Computed values

Calculations on C on Si's site near the interface of nitrided SiO2 on the polar faces of 4H-SiC (C-face 4H-SiC(000-1) with nitrided SiO2, site bonded to 4 O in the amorphous SiO2, 2.7 Å from interface 2) with r2SCAN meta-GGA (remark: one site in one model; shallow levels aren't counted) yield a lowest-energy charge state throughout the 4H-SiC gap of 0.00 e.